Computed values

Calculations on CdGaNO in Pca21 with optB86b-vdW (remark: doubtful: it includes the strain energy of another functional's geometry) yield a formation energy of -0.89 eV atom⁻¹.
Calculations on a sheet of Sn2GeS2Se4 in C2/m (1 layer) with rVV10 yield a formation energy of -0.18 eV atom⁻¹.
With SevenNet-0 (machine-learned potential), we obtain for Cu$_{8}$Al$_{3}$ in C2/m a formation energy of -0.21 eV atom⁻¹.
With r2SCAN+SOC, we obtain for YAuCuSi2 in I-4m2 (remark: doubtful: it includes the strain energy of another functional's geometry) a formation energy of -0.65 eV atom⁻¹.
In experiments on UAl4 (Imma), the formation enthalpy is -129.7 kJ/mol. With SevenNet-l3i5 (machine-learned potential), we obtain for UAl$_{4}$ in Imma (remark: not the ground state) a formation energy of -0.12 eV atom⁻¹.
With r2SCAN+rVV10, we obtain for ScTaCr$_{4}$ in F-43m (remark: doubtful: the reference from which the result counts may be unsound) a formation energy of 0.16 eV atom⁻¹.
With DFT (r2SCAN), we obtain for Na$_{2}$GaBO$_{4}$ in I-4 a formation energy of -2.23 eV atom⁻¹.
Calculations on cubic spinel Zn2GeO4 in Fd-3m with hybrid DFT (HSE06) (remark: doubtful: it includes the strain energy of another functional's geometry) yield a formation energy of -1.62 eV atom⁻¹.
Calculations on Ta3Nb4N7 in P3m1 with DFT (r2SCAN) yield a formation energy of -1.34 eV atom⁻¹.
Calculations on KBiTe$_{2}$ in R-3m with r2SCAN+D4 yield a formation energy of -0.72 eV atom⁻¹.
Calculations on Sb$_{2}$AsTeS in C2/m with r2SCAN-L (remark: doubtful: it includes the strain energy of another functional's geometry) yield a formation energy of -0.13 eV atom⁻¹.
Calculations on Pd7In3 in C2/m with MACE-MPA-0 (machine-learned potential) yield a formation energy of -0.49 eV atom⁻¹.
With r2SCAN+D4, we obtain for Cd$_{4}$HgS$_{3}$Te$_{2}$ in Cm a formation energy of -0.62 eV atom⁻¹.
With DFT-PBEsol, we obtain for HfZr$_{5}$GaSb$_{2}$ in Amm2 a formation energy of -0.69 eV atom⁻¹.
With PET-OMAD-S (machine-learned potential), we obtain for KNaSrCaBr$_{6}$ in R3 a formation energy of -2.02 eV atom⁻¹.
Calculations on La2BiS in R-3m with DFT (LDA) (remark: doubtful: it includes the strain energy of another functional's geometry) yield a formation energy of -1.61 eV atom⁻¹.